| Compound | Space group | Case | Theory | Remark | Binding energy Eb between the vacancy and the F interstitial (zero-point vibrations omitted, positive if binding is favourable) [eV] | F–vacancy binding energy (relative to interstitial F, positive for attraction, with r2SCAN ZPE correction) [eV] |
|---|---|---|---|---|---|---|
| trigonal ditungsten carbide (W2C) | P-31m | bound F–vacancy pair, with the vacancy on the C site,, symmetry-distinct C site of lowest energy, 6 F–W and 1 F–C contacts | r2SCAN+rVV10 on rescaled r2SCAN geometries | not checked against measurements; includes the vacancy's move to another kind of site | 0.06 | 0.05 |